Simulation summary

| Compound | System | Theory | Remark | Result |
|---|---|---|---|---|
| amorphous InGaZnO4 with 6.9 OH groups/nm² | surface Ga atom (bonded to 4 O, and to N of the adsorbate; 0.6 Å below the adsorbate-free surface's top heavy atom) beside intact adsorbed Ta(NMe2)5, adsorbed at an areal density of 0.86/nm² | HSE06 ΔSCF on r²SCAN+rVV10 geometries | its lab check passed, but had no case like this; one small patch, and a learned potential made the glass; the surface is metastable, as it has a lower form; at best metastable, as a reacted form is lower | gallium 2p3/2 core-electron binding energy shift (ΔCEBE) from the same level in the substrate 0.17 eV |
| α-cristobalite SiO2 (101) with silanol number α_OH = 4.9 nm⁻² (single silanols) | Ga atom (bonded to 3 F, and to O of the surface) of intact adsorbed GaF3, adsorbed at an areal density of 0.61/nm² | HSE06 ΔSCF on r²SCAN+rVV10 geometries | not checked against measurements | E_B(Ga 2p3/2) − E_B(Ga 2p3/2 of Ga bonded to 3 F in gas-phase GaF3) -2.23 eV |
| clean GaAs(110) slab | surface Ga atom (bonded to 3 As, and to Cl of the adsorbate; 0.2 Å below the adsorbate-free surface's top heavy atom) beside reacted SiCl4 (split into Cl3Si (on As) and Cl (on Ga)), adsorbed at an areal density of 0.74/nm² | HSE06 ΔSCF on r²SCAN+rVV10 geometries | its lab check passed, but had no case like this; other products may be lower | gallium 2p3/2 core-electron binding energy shift (ΔCEBE) from the same level in the substrate 0.19 eV |
| bare GaN(10-10) | surface Ga atom (bonded to 3 N, and to O of the adsorbate; 0.1 Å below the adsorbate-free surface's top heavy atom) beside reacted MoO2Cl2 (split into ClMoO2 (on Ga and N) and Cl (on Ga)), coverage 1.01 per nm² | HSE06 ΔSCF on r²SCAN+rVV10 geometries | its lab check passed, but had no case like this; other products may be lower | gallium 2p3/2 core-electron binding energy shift (ΔCEBE) from the same level in the substrate 0.29 eV |